Q: What does LDA give for ordered Hf0.5Ti0.5O2(010) surface (space group Pc) (14.7 Å film)?
A: The ionization potential is 7.6 eV.

Q: What does PBE0@PBE give for the (110) surface of LiSi2N3 (space group Cmc21) (4.6 Å film)?
A: The ionization potential is 6.5 eV.

Task: estimate the revPBE result for the (010) surface of Sb4SeTe5 (space group C2/m) (8.5 Å film).
Answer: ionization potential 4.6 eV

Q: What does GGA-PBE give for In3P2Sb(100) surface (space group I-4m2) (10.8 Å film)?
A: The ionization potential is 4.6 eV.

Task: estimate the LDA result for B3 AlP(110) surface (5.8 Å film).
Answer: ionization potential 5.7 eV

Task: estimate the HSE result for B2NP(11-20) surface (space group P3m1) (8.7 Å film).
Answer: ionization potential 5.1 eV

Q: What does RPBE give for ordered CdSe0.5Te0.5(11-20) surface (space group P3m1) (6.8 Å film)?
A: The ionization potential is 5.5 eV.

Q: What does r²SCAN+D3(BJ)-ATM give for the (110) surface of C (space group Fd-3m) (3.8 Å film, hydrogen-capped)?
A: The ionization potential is 3.9 eV.

Q: What does GGA-PBEsol give for cubic BN(110) surface (19.1 Å film)?
A: The ionization potential is 6.8 eV.

Q: What does GGA-PBE give for Be3O4Zn(110) surface (space group Amm2) (5.1 Å film)?
A: The ionization potential is 6.5 eV.

Q: What does GGA-PBE give for GeSi5(010) surface (space group Imm2) (11.6 Å film, hydrogen-capped)?
A: The ionization potential is 4.6 eV.

Q: What does GGA-PBEsol give for CdPbSeTe(11-20) surface (space group R3m) (8.5 Å film)?
A: The ionization potential is 4.7 eV.

As measured, SiO2 (amorphous) has an ionisation energy of 9.4 eV.
Task: estimate the r²SCAN result for the (110) surface of stishovite (SiO2) (space group P42/mnm) (14.8 Å film).
Answer: ionization potential 8.3 eV

As measured, AlN (P63mc) has an ionisation energy of 9.5 eV (air-exposed epitaxial film, unchanged after sputter and anneal, synchrotron ARUPS).
Q: What does HSE06@PBE give for 3C-AlN(110) surface (13.8 Å film)?
A: The ionization potential is 6.5 eV.

Q: What does r²SCAN give for a free-standing 2D crystal of Ge2HSi2 (with Cl for the outermost H)?
A: The ionization potential is 6.1 eV.

Measurements on FLi (Fm-3m) find an ionisation energy of 12.3 eV (approximate; called work function, vacuum level to valence band top).
Task: estimate the HSE06+D3(BJ) result for rock-salt FLi(001) surface (5.9 Å film).
Answer: ionization potential 9.3 eV

Task: estimate the GGA-PBE result for the (100) surface of CuBiOTe (space group P4/nmm) (8.1 Å film).
Answer: ionization potential 3.8 eV

Task: estimate the GGA-PBE result for the (100) surface of MgZnTe2 (space group Pmn21) (4.5 Å film).
Answer: ionization potential 5.8 eV

Task: estimate the LDA result for ordered Sc0.75Al0.25N(010) surface (space group C2/m) (7.7 Å film).
Answer: ionization potential 3.8 eV

Task: estimate the GGA-PBEsol result for the (11-20) surface of ScAlO3 (space group R3c) (5.1 Å film).
Answer: ionization potential 6.5 eV

Q: What does PW91 give for ordered Cd0.5Zn0.5Te(110) surface (space group I-42d) (4.5 Å film)?
A: The ionization potential is 5.4 eV.

Task: estimate the r²SCAN result for a neutral Bi-on-Sb antisite in a sheet of SnBiSbTe4 (28-atom cell) (remark: doubtful).
Answer: ionization potential 5.2 eV

Task: estimate the GGA-PBE result for a (110) film of AgGaS2 (about 8 Å thick (on the ordered crystal's own axes), with Te for the outermost S).
Answer: ionization potential 5.5 eV

Q: What does GGA-PBEsol give for a neutral Se-site vacancy (V_{Se}) (next to 3 Bi and 3 Sb) in a sheet of BiSbSe3 (35-atom cell)?
A: The ionization potential is 5.0 eV.